formula  space group  system  functional  remark  Fermi contact hyperfine parameter a of ¹¹⁵In [MHz]  axial hyperfine parameter b for indium-115 (with A∥ = a + 2b) [MHz]
ZB InP  -  substitutional Fe on the In site, charge -1, spin 2, about D2d symmetry, nucleus: In with 4 P at 2.56 Å, 8.34 Å from the atom with the most spin, mean of 4 alike  HSE06  the isotropic part lacks core polarization  2.27  0.14
bixbyite In2O3  Ia-3  N on O's site next to a vacancy of In, charge +1, spin 1/2, on the In site with 6 O at a mean 2.19 Å, about C1 symmetry, nucleus: In with 6 O at 2.14 to 2.25 Å, 3.0 Å from the atom with the most spin  HSE06  this charge is never the stable one; rough, as it's sensitive to the k-mesh; the isotropic part lacks core polarization  151  5.98
InGaZnO4  No. 10  substitutional Tc on the Ga site, Ga and Zn ordered in rows, charge 0, spin 2, about Cs symmetry, nucleus: In with 6 O at 2.15 to 2.29 Å, 3.77 Å from the atom with the most spin  PBEsol on HSE06 geometries  the isotropic part lacks core polarization  21.8  0.92